Calculated properties

diffusion of the pair of substitutional S and a vacancy on Ni sites along the Σ9 (221)[1-10] symmetric tilt grain boundary in CsCl-type NiAl by DFT (PBEsol) (remark: not checked against measurements) → point-defect segregation energy from bulk NiAl (negative if exothermic) -1.41 eV
diffusion of the interstitial N along the coincidence interface of NiAl(110) with two sheets of graphene, surface cell ratio 9:20, relative rotation 30°, residual graphene strain 0.8% / -1.2% by r2SCAN+rVV10 (remark: the same calculation in r2SCAN missed its lab check; an idealized interface) → point-defect segregation energy from bulk NiAl (negative if exothermic) -1.82 eV